Computed values

Ge(100)-(2×1) with OH-Ge-Ge-H dimers, all oriented the same way along the row, reaction O-H* + SiH3(NiPr2) → O-SiH3* + HNiPr2 (first ligand exchange), 1.28 nm² surface cell
functional: ωB97M-V//r2SCAN+rVV10
remark: not checked against measurements; includes a rearrangement after desorption; the by-product is still bonded
energy of desorption of the gaseous product: -0.12 eV

Si(100)-(2×1):Cl with one Cl on each dimer atom, etch step (*Ge)SiCl3 + Cl(g) → *Ge• + SiCl4(g) (Cl• breaking the last Si-Ge back bond, from the Si side; once the site has reacted with 2 Cl2; Ge in place of two of the site's Si neighbours), 1.18 nm² surface cell
functional: rev-vdW-DF2//r2SCAN+rVV10
remark: not checked against measurements; includes the strain of a crowded layer
ΔE_des of the gaseous product: 0.31 eV

hydroxylated monoclinic HfO2(-111), OH_t = 2.3 nm⁻² and OH_br = 2.3 nm⁻² (t = terminal, br = bridging), etch step *Hf + *OH + HCl(g) → *Hf-Cl + H2O(g) (HCl turning OH into H2O), 1.31 nm² surface cell
functional: ωB97M-V//r2SCAN+rVV10
remark: not checked against measurements; a better way to the gas may need less; other bonds change too
ΔE_des of the gaseous product: 3.15 eV

GaN(0001) with every outermost Ga singly capped (NH2:NH3 = 3:1), etch step *Ga + *NH2 + HF(g) → *Ga-F + NH3(g) (HF turning NH2 into NH3), 1.05 nm² surface cell
functional: r2SCAN+rVV10
remark: not checked against measurements; includes a rearrangement after desorption; the polar slab has an unscreened field
ΔE_des of the gaseous product: -1.08 eV